Simulation summary

AM05 predicts that a slab cut parallel to the (010) plane of SnGeO₄ (ca. 7 Å thick, in the ordered crystal's own setting, outermost O sites occupied by S) has a work function φ of 5.54 eV.
PET-OMat-S+D3(BJ) (machine-learned potential) predicts that SeS₅ [C2] has a formation energy from the elements of -0.08 eV atom⁻¹.
PBE+D3(BJ) gives a neutral vacancy on the sulfur sublattice (site 3 of 4) in Mo₃ReS₈ [Pmm2] (supercell of 24 atoms) (remark: doubtful) an average DOS within approximately ±0.4 eV of the Fermi level of 0.329 states/eV per atom.
PBEsol predicts that a neutral vacancy on the palladium sublattice in PdZn₃ [P6̄m2] (supercell of 36 atoms) has an average DOS within approximately ±0.4 eV of the Fermi level of 0.363 states/eV per atom.